DFT results

Calculations on Sr2Ti2Sb2OF2 (I4/mmm) with r²SCAN yield an average net Bader charge per Sr atom of 1.59 e, an average net Bader charge per Ti atom of 1.45 e, an average net Bader charge per Sb atom of -1.47 e, an average net Bader charge per O atom of -1.40 e and an average net Bader charge per F atom of -0.87 e. With r²SCAN, we obtain for Ca3LaPt4 (P4/mmm) an average net Bader charge per Ca atom of 1.38 e, an average net Bader charge per La atom of 1.53 e and an average net Bader charge per Pt atom of -1.41 e. Calculations on CaGeBi (Cmcm) with r2SCAN+rVV10 yield an average net Bader charge per Ca atom of 1.38 e, an average net Bader charge per Ge atom of -0.98 e and an average net Bader charge per Bi atom of -0.40 e. Calculations on Zr2Ru5GaB2 (P4/mbm) with r²SCAN yield an average net Bader charge per Zr atom of 1.70 e, an average net Bader charge per Ru atom of -0.59 e, an average net Bader charge per Ga atom of 0.26 e and an average net Bader charge per B atom of -0.36 e. Calculations on CuGaCrSe4 (P4122) with r²SCAN yield an average net Bader charge per Cu atom of 0.51 e, an average net Bader charge per Ga atom of 1.12 e, an average net Bader charge per Cr atom of 1.24 e and an average net Bader charge per Se atom of -0.72 e. With r²SCAN, we obtain for ScMg2Zr2 (I4/mmm) an average net Bader charge per Sc atom of 1.08 e, an average net Bader charge per Mg atom of 0.73 e and an average net Bader charge per Zr atom of -1.27 e. Calculations on Y4ZnSn3 (Pmm2) with r²SCAN yield an average net Bader charge per Y atom of 1.55 e, an average net Bader charge per Zn atom of -1.31 e and an average net Bader charge per Sn atom of -1.63 e. With r²SCAN, we obtain for La4SnCBi (Cmcm) an average net Bader charge per La atom of 1.43 e, an average net Bader charge per Sn atom of -2.00 e, an average net Bader charge per C atom of -1.95 e and an average net Bader charge per Bi atom of -1.75 e. With r²SCAN, we obtain for Mg3Rh2Ga7 (C2/c) an average net Bader charge per Mg atom of 1.57 e, an average net Bader charge per Rh atom of -1.65 e and an average net Bader charge per Ga atom of -0.20 e. With r²SCAN, we obtain for CsH3As4O12 (P1) an average net Bader charge per Cs atom of 0.93 e, an average net Bader charge per H atom of 0.65 e, an average net Bader charge per As atom of 2.87 e and an average net Bader charge per O atom of -1.20 e. With r²SCAN, we obtain for FeIr3Zn2 (Cmmm) an average net Bader charge per Fe atom of 0.90 e, an average net Bader charge per Ir atom of -0.70 e and an average net Bader charge per Zn atom of 0.60 e. With r²SCAN, we obtain for EuAg (Pnma) an average net Bader charge per Eu atom of 1.16 e and an average net Bader charge per Ag atom of -1.16 e.